{"formula": "PdSn4", "case": "slab cut parallel to the (110) plane, approximately 8 Å thick, with Ge on the outermost Sn sites", "xc": "GGA-PBEsol", "remark": "doubtful", "electronic density of states near the Fermi level (within about 0.2 eV) [states/eV per atom]": 0.432}
{"formula": "SnGeS2Te2", "case": "ultrathin sheet", "xc": "HSE06", "remark": "doubtful: this k-mesh is coarse for a metal", "WF [eV]": 5.17}
{"formula": "Fe2SbAsS2", "sg": "No. 2", "case": "(001) surface, 10.8 Å slab", "xc": "revPBE", "remark": "doubtful", "WF [eV]": 4.59}
{"formula": "LiPt3CdZn3", "sg": "No. 115", "case": "Au(Li) center, 1 in every 4 substituted", "xc": "GGA-PBE", "electronic density of states near the Fermi level (within about 0.4 eV) [states/eV per atom]": 0.328}
{"formula": "VTaC2", "sg": "P4/mmm", "xc": "GGA-PBEsol", "electronic density of states near the Fermi level (within about 0.2 eV) [states/eV per atom]": 0.512, "Fermi velocity averaged over the Fermi surface [10⁵ m/s]": 5.129}
{"formula": "ordered Si0.375Ge0.625", "sg": "No. 215", "xc": "GGA-PBEsol", "compression modulus [GPa]": 78}
{"formula": "ScGeBiTe4", "sg": "R3m", "case": "sheet, 1 layer", "xc": "LDA", "remark": "doubtful", "ionisation energy [eV]": 5.82}
{"formula": "TiGa3", "sg": "No. 221", "case": "(111) surface, 11.4 Å slab", "xc": "GGA-PBEsol", "WF [eV]": 4.35}
{"formula": "CrTiCN", "sg": "No. 160", "case": "W(Ti) center, doped with 14.3% tungsten and biaxially strained by +2% in the (0001) plane", "xc": "GGA-PBE", "remark": "not the ground state", "electronic density of states near the Fermi level (within about 0.4 eV) [states/eV per atom]": 0.500, "spin polarisation near the Fermi level [%]": 33.83, "net spin magnetic moment per cell [μ_B]": 13.96, "highest spin moment of any atom [μ_B]": 1.994}
{"formula": "ordered Hf0.5Ti0.5N", "sg": "No. 123", "xc": "GGA-PBEsol", "remark": "doubtful: it includes the strain energy of another functional's geometry", "E_f [eV atom⁻¹]": -1.93}
{"formula": "Ag4BrClI2", "sg": "No. 107", "xc": "PBE+D3(BJ)", "E_f [eV atom⁻¹]": -0.40}
{"formula": "ordered Sn0.5Ge0.5S", "sg": "No. 26", "case": "ultrathin sheet, 1L", "xc": "rev-vdW-DF2", "remark": "doubtful", "electron affinity [eV]": 3.71}
{"formula": "Mg3ZnO4", "sg": "R-3m", "case": "(11-20) surface, 4.5 Å film", "xc": "HSE06", "calculated electronic band gap [eV]": 2.08}
{"formula": "Bi3SbSe3Te3", "case": "ultrathin sheet", "xc": "r²SCAN", "a-axis lattice constant [angstrom]": 4.256, "cell length b [angstrom]": 7.379, "vertical distance between the top and bottom atoms [angstrom]": 7.364}
{"formula": "Sn2CGe", "sg": "No. 156", "case": "Bi(Ge) center, 1 in every 9 substituted", "xc": "PW91", "remark": "doubtful: it includes the strain energy of another functional's geometry", "substitution energy [eV]": 1.12}
{"formula": "WMoB4", "sg": "P-6m2", "xc": "PET-OMAD-S (machine-learned potential)", "Hill shear modulus [GPa]": 208.6, "E_VRH [GPa]": 507.9, "c11 [GPa]": 545.6, "c12 [GPa]": 140.2, "c13 [GPa]": 174.8, "c33 [GPa]": 639.7}